First-principles data

| Crystal | Space group | Theory | Result |
|---|---|---|---|
| SrCa2MgO4 | No. 65 | r2SCAN meta-GGA | me* 0.61 m₀ |
| MgNiSi | P4/nmm | PET-OMAD-S (machine-learned potential) | atomic volume 14.9 Å3/atom |
| ZnTi5 | No. 187 | WC | atomic volume 16.3 Å3/atom |
| FePtNi10 | C2/m | HSE12 | DOS near EF (about ±0.4 eV) 0.193 states/eV per atom; spin polarization near EF -1.42 %; largest on-site spin moment 3.502 Bohr magnetons |